Calculated properties

We ran r2SCAN meta-GGA on a C–B defect pair (C_N–B_N) in hexagonal BN (expt. lattice, Q = +3) (remark: such values missed their lab check, which had only other elements) and found that its initial-state ΔE_B(B 1s), defective minus perfect crystal, for a single atom 2.9 Å from the defect centre (lower signed value of 2 site types there) is 3.09 eV, its B 1s BE shift vs. defect-free bulk in the initial-state approximation (single atom 2.9 Å from the defect centre, higher-valued of 2 environments at this distance) is 3.16 eV, its initial-state B 1s core-level binding energy shift relative to the pristine crystal for an atom 3.0 Å from the defect center is 3.10 eV, its initial-state B 1s core-level binding energy shift relative to the pristine crystal for an atom 3.3 Å from the defect center is 3.05 eV and its initial-state B 1s core-level binding energy shift relative to the pristine crystal for an atom 3.5 Å from the defect center is 3.10 eV.